First-principles data

## amorphous InGaZnO4 cooled from the melt at 270 K/ps, O atom (bonded to 1 In, 1 Ga and 1 Zn; 2.80 Å from the defect) at interstitial H (charge -1; as H on metal; nearest metals Zn at 1.7 Å, In at 1.9 Å, Ga at 2.9 Å, In at 3.1 Å and Ga at 3.5 Å)
DFT-r2SCAN results
remark: not checked against measurements; a learned potential made the glass; usually not the lowest form at this charge; includes a lasting rearrangement of the glass; without the cell's charged background, about 0.2 eV higher per unit of positive charge; with the core hole its sign may differ
initial-state O 1s binding energy relative to the average for oxygen in the defect-free film: -0.70 eV
initial-state contribution to the O 1s binding energy shift, referenced to the same atom with no defect present: -0.09 eV